{"compound": "hexagonal ZrPtZn", "space_group": "P-62m, no. 189", "method": "DFT-PBEsol", "density of states within about 0.4 eV of the Fermi level [states/eV per atom]": 0.618}
{"compound": "ZnMoO4", "space_group": "P2/c", "system": "Ge substituting for O (2-fold site), 6.25% Ge", "method": "DFT-PBEsol", "net spin moment of the cell [μB]": 2}
{"compound": "BiGaTeO6", "space_group": "P312", "system": "Zn substituting for Ga, 1 in 6", "method": "DFT-PBEsol", "substitution energy [eV]": 2.7}
{"compound": "monoclinic SnGeSSe3", "space_group": "P21/m, no. 11", "system": "two-dimensional (2D) nanosheet, thickness 1 layer", "method": "HSE12s", "ionization potential [eV]": 6.4}
{"compound": "cubic Sr2NF (strontium nitride fluoride)", "space_group": "Fd-3m, no. 227", "method": "vdW-DF2", "mean electron mass [electron masses]": 0.35}
{"compound": "tetragonal TiTaMoAl(110) surface", "space_group": "P4mm, no. 99", "system": "9.2 Å thin film", "method": "r2SCAN+SOC", "work function [eV]": 4.9}
{"compound": "RhNiSi4", "space_group": "R-3m", "system": "(11-20) surface, 3.9 Å film", "method": "DFT-PBEsol", "surface energy [J/m²]": 1.5}
{"compound": "orthorhombic CaFeGaO4", "space_group": "Cmcm, no. 63", "system": "neutral oxygen vacancy (V_O) (4-fold site), supercell of 28 atoms", "method": "r2SCAN+rVV10", "remark": "doubtful: the moment doesn't fit the electron count, so bands are partly filled on this k-mesh", "net spin moment of the cell [μB]": 1.285, "largest spin moment on one atom [μB]": 3.827}
{"compound": "Mg8Au3Bi2", "space_group": "Cmmm", "method": "DFT-r2SCAN", "volume [Å³ per atom]": 23}
{"compound": "tetragonal TaW2Mo3", "space_group": "P4/mmm, no. 123", "system": "tantalum-site titanium (Ti_Ta), 1/4 substitution", "method": "r2SCAN-L", "density of states within about 0.4 eV of the Fermi level [states/eV per atom]": 0.503}
{"compound": "trigonal HfSeTe", "space_group": "P3m1, no. 156", "method": "rev-vdW-DF2", "density of states within about 0.4 eV of the Fermi level [states/eV per atom]": 0.206}
{"compound": "Ti2Rh", "space_group": "I4/mmm", "method": "DFT (LDA)", "density of states within about 0.4 eV of the Fermi level [states/eV per atom]": 0.677}
{"compound": "La2Ag3Ni", "space_group": "Pmm2", "method": "DFT-r2SCAN", "lattice constant a [Å]": 3.770, "lattice constant b [Å]": 4.725, "lattice constant c [Å]": 7.912, "density [g/cm³]": 7.776, "mean distance to the nearest neighbour [Å]": 2.776, "mean distance from Ni to its 3 nearest neighbours [Å]": 2.627}
{"compound": "hexagonal Sr6RhGa2", "space_group": "P-62m, no. 189", "method": "DFT-PBEsol", "volume [Å³ per atom]": 33}
{"compound": "tetragonal VZn8", "space_group": "I4/mmm, no. 139", "method": "MACE-MPA-0 (machine-learned potential)", "volume [Å³ per atom]": 14}
{"compound": "monoclinic Ba3CuIn", "space_group": "C2/m, no. 12", "method": "DFT-HSE06", "theoretical band gap [eV]": 0.0}